Simulation summary

| Crystal | Case | Method | Remark | Activation barrier from the adsorbed reactant [eV] |
|---|---|---|---|---|
| breakdown of CCCHCHCHCC already adsorbed on molybdenum (110) into CHCHCC* and CHCC* | - | optB88-vdW//rev-vdW-DF2 | the same calculation in rev-vdW-DF2 missed its lab check | 1.17 |
| reaction Ru(EtCp)(dmpd)* → Ru(cyclo[C(CHCH3)CHCHCHCH])(dmpd)* + H* on Ru(0001) precovered with 1.3 (EtCp) per nm² | 1.59 nm² cell, dmpd: 2,4-dimethylpentadienyl | RPBE//rev-vdW-DF2 | the reactant is unbound in this method, so this means little | 0.77 |